Calculated properties

| Compound | Space group | System | Theory | Remark | Result |
|---|---|---|---|---|---|
| Ir1 Ru1 | P-3m1, no. 164 | (0001) in-plane biaxial strain of -3%, no out-of-plane cell relaxation | rev-vdW-DF2 | doubtful: the average over energy may be far from the value at the Fermi level itself, and can even change the other way | density of electronic states g(E) within roughly 0.2 eV on either side of the Fermi level 0.848 states/eV per atom |
| Y3RuSn3Ge2 | P-62m | +1.5% uniaxial strain along [1-100], other dimensions held | SG4 | - | density of electronic states g(E) within roughly 0.2 eV on either side of the Fermi level 0.554 states/eV per atom |
| B2 C1 Pt2 Y1 | I4/mmm, no. 139 | uniaxial strain ∥ [001]: +1% | HISS+SOC | - | density of electronic states g(E) within roughly 0.2 eV on either side of the Fermi level 0.263 states/eV per atom |
| SrPdCuZn | R3m | - | HSE12s | - | density of electronic states g(E) within roughly 0.2 eV on either side of the Fermi level 0.355 states/eV per atom; mean carrier speed at the Fermi energy 7.858 10⁵ m/s |
| Ge2 Nb1 Si4 W2 | Fmm2, no. 42 | - | r2SCAN+D3(BJ) | - | density of electronic states g(E) within roughly 0.2 eV on either side of the Fermi level 0.270 states/eV per atom |
| Ga1 Hg1 Se2 | I4/mcm, no. 140 | 6 GPa | DFT (PBEsol) | - | density of electronic states g(E) within roughly 0.2 eV on either side of the Fermi level 0.366 states/eV per atom |
| In1 Mn2 Pd4 Sb1 | R-3m, no. 166 | - | DFT (r2SCAN) | - | density of electronic states g(E) within roughly 0.2 eV on either side of the Fermi level 0.372 states/eV per atom; spin polarization near the Fermi level -14.75 %; maximum atom-resolved spin moment 4.318 μB |
| Co1 Ge1 Sr2 | R3m, no. 160 | - | DFT (PBEsol) | - | density of electronic states g(E) within roughly 0.2 eV on either side of the Fermi level 1.030 states/eV per atom |
| Al1 Mn3 V2 | Cmmm, no. 65 | - | rVV10 | doubtful | density of electronic states g(E) within roughly 0.2 eV on either side of the Fermi level 0.624 states/eV per atom; spin polarization near the Fermi level -62.95 %; maximum atom-resolved spin moment 1.585 μB |
| beta-Zr | - | - | PBEsol+SOC | - | density of electronic states g(E) within roughly 0.2 eV on either side of the Fermi level 1.679 states/eV per atom; mean carrier speed at the Fermi energy 4.222 10⁵ m/s |
| Co1 Ge2 Ni2 Pd1 | P-6m2, no. 187 | - | rVV10 | - | density of electronic states g(E) within roughly 0.2 eV on either side of the Fermi level 0.794 states/eV per atom |
| Ta5Pb | Cmmm | - | rev-vdW-DF2 | - | density of electronic states g(E) within roughly 0.2 eV on either side of the Fermi level 0.729 states/eV per atom |
| In1 Ru2 Ta1 | Fm-3m, no. 225 | - | r2SCAN+SOC | doubtful: the average over energy may be far from the value at the Fermi level itself, and can even change the other way | density of electronic states g(E) within roughly 0.2 eV on either side of the Fermi level 0.128 states/eV per atom |
| La3 Tl1 | Pm-3m, no. 221 | - | PBEsol+SOC | - | density of electronic states g(E) within roughly 0.2 eV on either side of the Fermi level 1.362 states/eV per atom |
| Pd1 Te2 | P-3m1, no. 164 | ε_biax = +1.5% in the (10-10) plane | MGGAC | - | density of electronic states g(E) within roughly 0.2 eV on either side of the Fermi level 0.439 states/eV per atom; mean carrier speed at the Fermi energy 5.843 10⁵ m/s |
| Ag2CuAsTe4 | I-4 | - | DFT (PBEsol) | - | density of electronic states g(E) within roughly 0.2 eV on either side of the Fermi level 0.337 states/eV per atom |
| B1 Ru1 | P-6m2, no. 187 | 6 GPa | hybrid DFT (HSE06) | - | density of electronic states g(E) within roughly 0.2 eV on either side of the Fermi level 0.183 states/eV per atom; mean carrier speed at the Fermi energy 9.693 10⁵ m/s |
| Nb1 Ni1 Ru2 | P4/mmm, no. 123 | ε_biax = -2.4% in the (100) plane | OFR2 | - | density of electronic states g(E) within roughly 0.2 eV on either side of the Fermi level 0.824 states/eV per atom; mean carrier speed at the Fermi energy 4.293 10⁵ m/s |
| Al3 Ni1 Y3 Zn2 | P-62m, no. 189 | - | LAK | - | density of electronic states g(E) within roughly 0.2 eV on either side of the Fermi level 0.571 states/eV per atom |
| Au2 Cd2 La1 | I4/mmm, no. 139 | at the lattice parameters of LaAu2Zn2 | DFT (PBEsol) | - | density of electronic states g(E) within roughly 0.2 eV on either side of the Fermi level 0.528 states/eV per atom |
| Np1 Pt1 | Cmcm, no. 63 | (001) in-plane biaxial strain of +3%, no out-of-plane cell relaxation | DFT (r2SCAN) | - | density of electronic states g(E) within roughly 0.2 eV on either side of the Fermi level 0.854 states/eV per atom; mean carrier speed at the Fermi energy 4.012 10⁵ m/s; spin polarization near the Fermi level 34.48 %; maximum atom-resolved spin moment 3.747 μB; strain energy E_s 25.45 meV/atom; mean in-plane stress σ_∥ (positive = tensile) 5.494 GPa |
| Cu1 Pd1 Zn4 | C2/m, no. 12 | - | DFT (r2SCAN) | - | density of electronic states g(E) within roughly 0.2 eV on either side of the Fermi level 0.263 states/eV per atom |
| Co4 Ni1 Ru1 Ti4 | P4/mmm, no. 123 | - | DFT (r2SCAN) | - | density of electronic states g(E) within roughly 0.2 eV on either side of the Fermi level 0.887 states/eV per atom |
| HfMo2Se2Te4 | P3m1 | on the lattice of TiMo2Se2Te4 | rVV10 | - | density of electronic states g(E) within roughly 0.2 eV on either side of the Fermi level 0.234 states/eV per atom |